Computed values

## Ru2NiAl3 (Cmmm, #65), (100)-oriented surface, film thickness 4.1 Å
DFT (PBEsol) results
density of states within about 0.2 eV of the Fermi energy: 0.966 states/eV per atom

## Fe3Ni2, (001) film, ~13 Å thick ({100} of the parent tetragonal lattice), outermost Ni replaced by Pt
DFT (PBEsol) results
density of states within about 0.2 eV of the Fermi energy: 0.856 states/eV per atom
spin polarization near the Fermi level: -38.56 %
largest atomic spin magnetic moment: 2.734 μB

## fcc indium metal, (110)-oriented surface, film thickness 10.1 Å
DFT (LDA) results
remark: doubtful
density of states within about 0.2 eV of the Fermi energy: 0.527 states/eV per atom

## FeB-type HfSi (Pnma), (100) surface, 13.8 Å film
optB88-vdW results
density of states within about 0.2 eV of the Fermi energy: 0.471 states/eV per atom

## Ta2B (ditantalum boride) (Pbcn, #60), (001)-oriented surface, film thickness 8.4 Å
DFT (PBE) results
density of states within about 0.2 eV of the Fermi energy: 0.687 states/eV per atom

## ordered W0.75Mo0.25Te1.75Se0.25 (Pm, #6), sheet, 1-layer-thick film
DFT (PBE) results
density of states within about 0.2 eV of the Fermi energy: 0.229 states/eV per atom

## HfMoN2 (P-6m2, #187), (11-20)-oriented surface, film thickness 3.6 Å
DFT (r2SCAN) results
density of states within about 0.2 eV of the Fermi energy: 0.554 states/eV per atom

## Mg2Zn, (001) film, about 10 Å thick ({0001} on the underlying hexagonal axes), with In for the outermost Mg
DFT (PBEsol) results
remark: doubtful
density of states within about 0.2 eV of the Fermi energy: 0.413 states/eV per atom

## NbSnS4 (P2/m, #10), sheet, 1-layer-thick film
DFT (PBEsol) results
density of states within about 0.2 eV of the Fermi energy: 0.448 states/eV per atom

## ordered W0.5Mo0.5GeSi (P4mm, #99), (110)-oriented surface, film thickness 7.0 Å
DFT (PBEsol) results
density of states within about 0.2 eV of the Fermi energy: 0.714 states/eV per atom

## TiW3Al2C2 (P3m1, #156), (11-20)-oriented surface, film thickness 7.5 Å
DFT (PBE) results
density of states within about 0.2 eV of the Fermi energy: 0.603 states/eV per atom

## C14 Laves phase TaCo2, (10-10)-oriented surface, film thickness 12.2 Å
DFT (PBEsol) results
density of states within about 0.2 eV of the Fermi energy: 1.384 states/eV per atom

## WGeSi, (110) film, approximately 9 Å thick, with Pt on the outermost Ge sites
DFT (PBEsol) results
density of states within about 0.2 eV of the Fermi energy: 0.658 states/eV per atom

## B27 titanium monosilicide, (010)-oriented surface, film thickness 9.1 Å
DFT (PBE) results
density of states within about 0.2 eV of the Fermi energy: 0.587 states/eV per atom

## B32 LiZn, (111)-oriented surface, film thickness 10.5 Å
DFT (PBE) results
density of states within about 0.2 eV of the Fermi energy: 0.497 states/eV per atom

## ordered CuIn0.5Al1.5 (Fmm2, #42), (110)-oriented surface, film thickness 8.8 Å
DFT (PBE) results
remark: doubtful
density of states within about 0.2 eV of the Fermi energy: 0.324 states/eV per atom

## PtPdCo2 (Pmmm, #47)
r²SCAN+rVV10 results
density of states within about 0.2 eV of the Fermi energy: 0.806 states/eV per atom
⟨v_F⟩: 3.822 10⁵ m/s
spin polarization near the Fermi level: -61.78 %
largest atomic spin magnetic moment: 2.210 μB

## SnPtS2Se2 (C2/m, #12)
DFT (LDA) results
density of states within about 0.2 eV of the Fermi energy: 0.072 states/eV per atom

## SrPdCdGa2 (P4/nmm, #129), (110)-oriented surface, film thickness 4.4 Å
revPBE results
remark: doubtful
density of states within about 0.2 eV of the Fermi energy: 0.710 states/eV per atom

## Nb5S8 (C2/m, #12), sheet, 1-layer-thick film
DFT (LDA) results
remark: doubtful
density of states within about 0.2 eV of the Fermi energy: 0.347 states/eV per atom

## LiZrNbCu (Pmm2, #25), (010)-oriented surface, film thickness 15.2 Å
DFT (LDA) results
density of states within about 0.2 eV of the Fermi energy: 0.908 states/eV per atom

## NbC, (110) film, about 13 Å thick, with V for the outermost Nb
DFT (PBE) results
density of states within about 0.2 eV of the Fermi energy: 0.517 states/eV per atom

## Hf2ZrCN2 (P-3m1, #164), (10-10)-oriented surface, film thickness 8.4 Å
DFT (PBE) results
density of states within about 0.2 eV of the Fermi energy: 0.326 states/eV per atom

## SnHgSeTe (R3m, #160)
PBE+D3(BJ) results
remark: doubtful
density of states within about 0.2 eV of the Fermi energy: 0.176 states/eV per atom

## AuAg (R-3m, #166), (10-10)-oriented surface, film thickness 4.2 Å
DFT (PBE) results
density of states within about 0.2 eV of the Fermi energy: 0.310 states/eV per atom

## Sc2Ta2GaAs (F222, #22)
DFT (PBE) results
remark: doubtful
density of states within about 0.2 eV of the Fermi energy: 0.379 states/eV per atom

## HfWO4 (P4/mmm, #123), (101)-oriented surface, film thickness 5.8 Å
DFT (PBE) results
density of states within about 0.2 eV of the Fermi energy: 0.680 states/eV per atom

## VSSe (P63mc)
DFT (LDA) results
density of states within about 0.2 eV of the Fermi energy: 0.786 states/eV per atom

## CoPt2Cu (Pmmm), (110) surface, 8.6 Å film
DFT (r2SCAN) results
density of states within about 0.2 eV of the Fermi energy: 0.681 states/eV per atom
largest atomic spin magnetic moment: 2.245 μB

## lautite (CuAsS), (010)-oriented surface, film thickness 7.5 Å
DFT (PBEsol) results
density of states within about 0.2 eV of the Fermi energy: 0.297 states/eV per atom

## WC-type niobium(III) nitride (P-6m2, #187), (11-20)-oriented surface, film thickness 8.8 Å
PBE+SOC results
density of states within about 0.2 eV of the Fermi energy: 0.550 states/eV per atom

## W4Mo3 (I4/mmm)
r²SCAN+SOC results
remark: doubtful
density of states within about 0.2 eV of the Fermi energy: 0.424 states/eV per atom